Computed values

1. O vacancy with added NH near the interface of amorphous HfO2 on amorphous In2O3, in the amorphous HfO2, 1.0 Å away from interface 1: TASK (remark: one site in one model; a metastable level in HSE06; the passivant doesn't stay bonded at the defect; its depth differs with its charge; the same calculation in HSE06 missed its lab check) E(+3/+2) − EV, with EV of amorphous In2O3 0.89 eV